At the r2SCAN+rVV10 level, the ligand transfer F* + B(CH3)3 → CH3* + BF(CH3)2, which hands CH3 to a top Zn atom (originally bonded to 5 F) on ZnF<sub>2</sub>(110) (1.65 nm² cell) shows a transition-state Bader charge of the reacting F atom of -0.84 e, a transition-state Bader charge of the reacting B atom of 2.05 e and a transition-state Bader charge of the reacting C atom of -0.54 e.

At the r2SCAN+rVV10 level, the ligand transfer F* + Al(CH3)3 → CH3* + AlF(CH3)2, which hands CH3 to a top Zr atom (originally bonded to 6 F; already with 2 CH3 in place of as many F) on β-ZrF4(100) (1.54 nm² cell) (remark: the saddle covers only part of the step; the saddle may be that of another motion) shows a transition-state Bader charge of the reacting F atom of -0.75 e, a transition-state Bader charge of the reacting Al atom of 2.40 e and a transition-state Bader charge of the reacting C atom of -0.37 e.

According to r2SCAN+rVV10, the ligand transfer F* + AlCl2(CH3) → Cl* + AlFCl(CH3), which hands Cl to a top Al atom (originally bonded to 2 O and 2 F) on a-Al<sub>2</sub>O<sub>3</sub> with 7.2 F/nm² (1.11 nm² cell) (remark: one patch of a glass that a learned potential made; the surface is metastable, as it has a lower form) has a transition-state Bader charge of the reacting F atom of -0.93 e and a transition-state Bader charge of the reacting Cl atom of -0.82 e.

According to r2SCAN+rVV10, the etch step *CoF + *F → CoF2(g) (the Co is an adatom, and takes F from the terrace) on Co(0001) with 1.2 F per nm² on its terrace (0.84 nm² cell) has a transition-state Bader charge of the reacting F atom of -0.73 e.